{"formula": "Sc2O2Se", "sg": "P-3m1", "case": "temperature: 300", "xc": "r2SCAN+rVV10", "LTC in the direction of easiest heat flow at room temperature from the phonon Boltzmann equation at the r2SCAN level [W m-1 K-1]": 14.39, "lattice contribution to the thermal conductivity at room temperature (directional average, single isotope per element, r2SCAN + BTE) [W m-1 K-1]": 14.09, "fractional four-phonon contribution to the inverse lifetime of heat-carrying phonons at room temperature from Boltzmann transport theory at the r2SCAN level [%]": 4.3, "phonon mean free path at 50% cumulative lattice thermal conductivity at room temperature (BTE, r2SCAN) [nm]": 31.2, "lattice thermal conductivity κa at room temperature from r2SCAN BTE calculations [W m-1 K-1]": 14.39, "lattice thermal conductivity along the b axis at room temperature (BTE, r2SCAN) [W m-1 K-1]": 14.39}
{"formula": "chalcopyrite CuGaS2", "sg": "I-42d", "case": "bands: hse06, direction: fastest, kelvin: 300, field: 100, length: 50", "xc": "ensemble Monte Carlo (on r2SCAN's valleys corrected by HSE06)", "average electron velocity over the first 50 nm at 100 kV/cm [10⁷ cm/s]": 2.68, "electron mobility parallel to the electric field (Monte Carlo) [cm2/V·s]": 1100}
{"formula": "sulvanite VCu3S4", "xc": "HSE06", "computed smallest valence-to-conduction band separation at the same k-point [eV]": 2.38}
{"formula": "ZrLu2O5", "sg": "Cmc21", "case": "gap: HSE06, wavelength: 589, thickness: 500", "xc": "r2SCAN with independent particles and HSE06's gap, where absorption reaches 1 per μm", "optical absorption edge taken at α = 1 μm⁻¹ [eV]": 6.33}